Calculated properties

Q: What does r2SCAN give for substitutional Ga at the Σ9 (221)[1-10] symmetric tilt grain boundary of fcc Al (boundary area 0.48 nm² per gallium atom, laterally clamped tension normal to the boundary at 0 K, bicrystal with 80 sites, least width 5.6 Å, boundary spacing 14 Å, clean bicrystal length as gauge length, tension counted positive) (remark: a rearranged structure's, as it has already given way in part)?
A: The normal stress at 15% elongation is 8.2 GPa, the normal stress at 18% elongation is 9.1 GPa and the normal stress at 19.5% elongation is 9.1 GPa.

Task: estimate the DD-r2SCAN result for a Be–Fe defect pair (Be_{i}–Fe_{Ga}) in wurtzite gallium(III) nitride (P63mc, hexagonal) (ground-state configuration in each charge state) (remark: not checked against measurements).
Answer: relaxation volume of the defect with charge +1, electron chemical potential at the VBM 7.2 Å^3, charge-state +1 relaxation volume, Fermi level pinned to the conduction band edge 13.3 Å^3, ∂E^f/∂ε_biax, (001) plane, tensile ε > 0, q = +1, EF = VBM -99 meV/%, dE_f/dε for uniaxial stress ∥ [100] (ε > 0 in tension, q = +1, EF = E_VBM, min. over orientations) -35 meV/% and max. dE_f/dε over orientations (uniaxial stress ∥ [100], tensile ε > 0, q = +1, EF = E_VBM) -31 meV/%

Q: What does r2SCAN give for an N vacancy with added H and F near the interface of Al2O3 on GaN(0001) (1.5 Å into the GaN from interface 1, the Ga face, (0001), of GaN against Al2O3) (remark: one site in one model; one charge is only metastable; the same calculation in HSE06 missed its lab check)?
A: The Fermi level position above the GaN VBM where the stable charge state changes between +1 and 0 is 2.87 eV and the Fermi level position above the GaN VBM where the stable charge state changes between -1 and -2 is 3.10 eV.

Q: What does PBEsol on r2SCAN geometries give for dissolved Ga in TiC (Fm-3m) (rich limits set by the pure elements or spontaneous vacancies, ignoring other compounds) (remark: not checked against measurements)?
A: The activation energy for interstitial diffusion at equilibrium under Ti-rich conditions, referenced to the most stable site is 6.42 eV and the activation energy for interstitial diffusion at equilibrium under C-rich conditions, referenced to the most stable site is 5.75 eV.

Q: What does r2SCAN+rVV10 give for the reaction OH* + HCOOH → O2CH* + H2O (surface group's replacement) on hydroxylated bixbyite In2O3(111) surface with a bridging OH density of 3.4 nm⁻² (1.78 nm² surface cell) (remark: not checked against measurements; a more strongly bound state lies off this path)?
A: The adsorption energy before reaction (negative if bound) is -0.95 eV.

Q: What does RPBE//r2SCAN+rVV10 give for the reaction N-H* + N-SiHCl2* → (N)2SiHCl* + HCl (later ligand exchange; following N-H* + SiHCl3 → N-SiHCl2* + HCl; the grafted Si is bonded to one NH of the surface) on β-Si3N4(0001) surface with 6.0 NH2/nm² and 6.0 NH/nm² (1.50 nm² surface cell) (remark: r2SCAN+rVV10 missed its lab check on barriers; a higher saddle may lie on the way; the path ends above the lowest product, and the step's own rise may be far lower; the saddle covers only a later part of the step)?
A: The overall energy barrier including desorption (largest rise from any state to a later one) is 1.64 eV.

Task: estimate the PBEsol ΔSCF on r2SCAN+rVV10 geometries result for a Sb atom (in C6H18Cl2GeSbSi2; bonded to Ge and 2 Si) of the adsorbed product of the step O-GeCl3* + Sb(SiMe3)3 → O-GeCl2(Sb(SiMe3)2)* + SiMe3Cl (earlier: GeCl4 binds at O-H and loses Cl as HCl) on hydroxylated α-cristobalite SiO2(101) (single silanols, 4.9 OH/nm²) (0.61 nm⁻² coverage) (remark: its lab check passed, but had no case like this; its calibration, in a metal, may not carry over; the product may have lower forms; less sure, as electrons probably drifted into a level that the hole pulls down).
Answer: BE(Sb 3d5/2) relative to E_vac of the surface prior to adsorption (single-line experimental calibration) 533.95 eV

Q: What does r2SCAN with HSE06 band edges give for B on O's site in B-Ta2O5 (C2/c) (on the 8f site with 2 Ta neighbours at a mean 1.92 Å) (remark: a further charge may be stable)?
A: The maximum stable charge state is 5 e.